Computed values

TaVC₂ [I4₁/amd] by r²SCAN => density 10.38 g/cm³, energy above competing phases 66 meV/atom, cohesive energy 7.54 eV/atom, states at Fermi level 0.40 per eV per atom
CsBiAlF7 [P3] by r²SCAN => density 4.63 g/cm³, energy above competing phases 46 meV/atom, cohesive energy 4.46 eV/atom
ordered Rb₀.₆Li₀.₄I [Imm2] by r2SCAN+rVV10 => density 4.02 g/cm³, energy above competing phases 17 meV/atom, cohesive energy 2.87 eV/atom
RhTi₂Te₄ [P3̄m1] by r2SCAN+D4 => density 7.03 g/cm³, energy above competing phases 97 meV/atom, states at Fermi level 0.68 per eV per atom
defect chalcopyrite HgGa2Te4 [I-4] by r²SCAN => density 6.17 g/cm³, energy above competing phases -22 meV/atom, cohesive energy 2.55 eV/atom; vs measured: density 6.42 g/cm³ (direct experimental density, not x-ray)
CsNaNpS₃ [Cmcm] by r²SCAN => density 4.61 g/cm³, cohesive energy 4.13 eV/atom
Ca₄EuO₅ [P4/nmm] by r²SCAN => density 4.56 g/cm³, energy above competing phases 17 meV/atom, cohesive energy 5.64 eV/atom, states at Fermi level 0.09 per eV per atom
Eu₂CH₂ [P3̄m1] by r²SCAN => density 6.65 g/cm³, cohesive energy 3.48 eV/atom
Sr₃NiScO₆ [C2/c] by r2SCAN+U => density 5.27 g/cm³, energy above competing phases -24 meV/atom
SrSe7O15 [Pc] by r2SCAN+rVV10 => density 4.23 g/cm³, cohesive energy 3.78 eV/atom
rock-salt thorium monoselenide by r²SCAN => density 9.84 g/cm³, cohesive energy 5.95 eV/atom, states at Fermi level 0.72 per eV per atom; vs measured: density 10.16 g/cm³ (NaCl type, X-ray density, X-ray diffraction)
Li₅Fe₃O₈ [Cmm2] by r2SCAN+U => density 3.24 g/cm³, energy above competing phases 92 meV/atom
hexagonal Na3P [P63/mmc] by LAK => density 1.85 g/cm³, energy above competing phases -169 meV/atom; vs measured: density 1.74 g/cm³ (hexagonal, calculated density)
bismuth ferrite (BiFeO₃) [P2₁3] by r2SCAN+U => density 7.83 g/cm³, energy above competing phases 132 meV/atom; vs measured: BiFeO3 (R3c): density 8.31 g/cm³ (polycrystal, pycnometer)
Ca₂CN [P1̄] by r²SCAN => density 2.33 g/cm³, energy above competing phases 69 meV/atom, cohesive energy 4.79 eV/atom
strontium oxide (SrO) [Pm3̄m] by r²SCAN => density 5.76 g/cm³, energy above competing phases 381 meV/atom, cohesive energy 4.91 eV/atom; vs measured: SrO (Fm-3m): cohesive energy 239.8 kcal/mol (atomization energy per formula unit); SrO (cubic, Fm-3m): density 5.1 g/cm³ (298 K)
Mg₂NBr [Pna2₁] by GGA-PBE => density 2.99 g/cm³, energy above competing phases 84 meV/atom, cohesive energy 3.35 eV/atom
MgV4C4 [I4/m] by GGA-PBEsol => density 5.04 g/cm³, states at Fermi level 0.41 per eV per atom
Cs₂TlBiI₆ [C2/m] by r2SCAN+rVV10 => density 5.03 g/cm³, energy above competing phases 26 meV/atom, cohesive energy 2.59 eV/atom
La3Al [P4/mmm] by GGA-PBE => density 5.70 g/cm³, energy above competing phases 48 meV/atom, cohesive energy 4.19 eV/atom, states at Fermi level 1.31 per eV per atom; vs measured: La3Al (hexagonal, P63/mmc): density 5.971 g/cm³ (X-ray density)
mercuric bromide (HgBr₂) [Pnma] by r2SCAN+D4 => density 6.17 g/cm³; vs measured: HgBr2 (orthorhombic, Cmc21): density 6.11 g/cm³
scandium tantalate (ScTaO₄) [P1̄] by r²SCAN => density 7.36 g/cm³, energy above competing phases 15 meV/atom, cohesive energy 7.36 eV/atom
Cs₄Ni₃O₇ [C2] by r2SCAN+U => density 4.85 g/cm³
CrCoNi₃B₅ [Amm2] by r²SCAN => density 7.14 g/cm³, energy above competing phases 26 meV/atom, cohesive energy 5.59 eV/atom, states at Fermi level 0.35 per eV per atom